{"compound": "SiHF* ⟶ SiH* + F* at the Ni-terminated (100) facet of δ-phase Ni₂Si (lattice constants b < a < c)", "method": "rev-vdW-DF2", "stretched F-Si bond length in the TS geometry (bond breaking) [angstrom]": 2.17, "imaginary frequency of the transition state (magnitude, rigid slab) [cm⁻¹]": 165, "net Bader charge of the adsorbate at the transition state [e]": -0.25, "ZPE(TS) − ZPE(reactant state) [eV]": -0.02}